C$_{2}$H$_{4}$* → CH$_{2}$CH* + H* on the N-terminated ε-TaN(10-11) surface / RPBE//rev-vdW-DF2 (remark: not checked against measurements) / reaction energy with each species adsorbed separately -0.17 eV
the reaction N2H4* → NH2NH* + H* on Ru(0001) precovered with 1.9 (Cp) per nm², 1.59 nm² cell / r2SCAN+rVV10//rev-vdW-DF2 (remark: the same calculation in rev-vdW-DF2 missed its lab check on clean surfaces' barriers; the clean surface's cell may differ in width) / ΔE$_{a}$,app (covered − clean), with gas-phase reference states 0.41 eV
an isolated pair of neutral Zr and Ba atoms, lowest electronic state found, spin-unrestricted / scalar-relativistic r2SCAN / number of excess majority-spin electrons at a distance of 1.5 Å 4 / number of excess majority-spin electrons at a distance of 1.6 Å 4 / number of excess majority-spin electrons at a distance of 1.8 Å 4 / number of excess majority-spin electrons at a distance of 2 Å 4 / number of excess majority-spin electrons at a distance of 2.2 Å 6 / number of excess majority-spin electrons at a distance of 2.4 Å 6
δ′-Al$_{3}$Li [Pm-3m] / r2SCAN / lattice constant a 4.0009 angstrom; vs expt.: a = 4.01 Å (δ' (L1_2), precipitate in Al-Li alloys)
α-cristobalite SiO$_{2}$(101) surface with 4.9 single silanol groups per nm², N atom (in C6H20HfN3O3Sn; bonded to 2 C, Sn and Hf) of the adsorbed product of the step Sn-O-H* + Hf(NMe2)4 → Sn-O-Hf(NMe2)3* + HNMe2 (earlier: SnCl4 binds at O-H and loses Cl as HCl, then H2O replaces the grafted group's Cl with OH, releasing HCl (three times)), 0.61 nm⁻² coverage / r2SCAN+rVV10 (remark: the product may have lower forms) / bond length d(N-C) 1.47 angstrom / bond length d(N-Sn) 2.22 angstrom / bond length d(N-Hf) 2.30 angstrom / height above the topmost non-hydrogen atom of the adsorbate-free surface 3.0 angstrom
SrTiO$_{3}$ (perovskite, 8 f.u. cell, 7 Ba in place of Sr), single SQS, zero stress, space group R3m / r2SCAN+rVV10 (remark: not checked against measurements) / mean bond distance around Ba 2.824 angstrom / shortest Ba–X bond (X = any bonded atom) 2.757 angstrom / ECN of Ba 11.9 / largest Ba displacement magnitude u$_{max}$ from ideal positions 0.10 angstrom / mean bond distance around Sr 2.779 angstrom / shortest Sr–X bond (X = any bonded atom) 2.690 angstrom
BCl$_{3}$/β-Si$_{3}$N$_{4}$(0001) with 6.0 NH$_{2}$ and 6.0 NH per nm², not dissociated, surface concentration 0.67E14 cm-2 / r2SCAN+rVV10 / shortest adsorbate–surface B–N distance 1.57 angstrom / minimum H-bond length, surface N-H···Cl (H···acceptor distance) 2.52 angstrom / largest B-Cl bond length change upon adsorption 0.125 angstrom
bare (001) face of TiSi$_{2}$ in the C54 structure (Strukturbericht notation), reaction HfCl4 → HfCl3* + Cl* at a full inhibitor layer of acetylacetone (enol) (bound by Hacac → C5H7O2* + H*; 2.6 per nm²), less one molecule per cell,, 1.57 nm² supercell, gas pressure 10 Pa / transition-state theory on optB88-vdW//r2SCAN+rVV10 (remark: not checked against measurements; from a constrained structure, not a true saddle; the product can fall back, so it assumes a further step that takes 1 s; the slab has a lower form; with estimated vibrations) / log₁₀ of the net reaction rate per surface site (s⁻¹) at 150 °C, side reactions ignored -2.9 / log₁₀ of the net reaction rate per surface site (s⁻¹) at 250 °C, side reactions ignored -2.3 / log₁₀ of the net reaction rate per surface site (s⁻¹) at 350 °C, side reactions ignored -2.0
BN [F-43m], carbon on the boron site adjacent to hydrogen at an interstitial site, lowest-energy structure taken separately for each charge / DD-r2SCAN (remark: not checked against measurements) / lowest eigenvalue of the elastic dipole tensor in charge state +1, with the Fermi level at the VBM (positive for lattice expansion) 0.2 eV / intermediate principal value of the elastic dipole tensor (positive = expansive) for charge state +1, Fermi level at the VBM 0.2 eV / largest principal value of the elastic dipole tensor in charge state +1 with the Fermi level at the VBM (positive for lattice expansion) 31.4 eV
CuAl$_{2}$ [I4/mcm], free-standing (100) nanofilm (thickness 2.9 nm), 29 atomic layers, symmetric Al termination, as-cut d$_{12}$ = 1.09 Å to the subsurface Al layer / PBEsol on rescaled r2SCAN geometries (remark: this method missed its lab check on elements' work functions) / workfunction ϕ 4.50 eV
amorphous 3:1:2 indium-gallium-zinc oxide, O atom (bonded to 2 In and 1 Zn; 3.77 Å from the defect) at an O vacancy (charge +2; the missing O was bonded to 1 In, 1 Ga and 2 Zn; nearest metals Zn at 2.0 Å, Zn at 2.3 Å, In at 2.6 Å, Ga at 2.6 Å and In at 3.3 Å) / HSE06 on r2SCAN geometries (remark: such values missed their lab check; a learned potential made the glass) / ¹⁷O QCC (C_Q) 5.93 MHz
sapphire (Al$_{2}$O$_{3}$), phosphorus on the aluminum site, total magnetic moment 1 μB for q = +1 and 0 μB for q = 0 / r2SCAN (remark: one charge is never the lowest (negative U); such values missed their lab check) / full width at half maximum of the emission band at 0 K for electron capture at charge +1 0.89 eV / emission FWHM at 0 K for hole capture in charge state 0 0.78 eV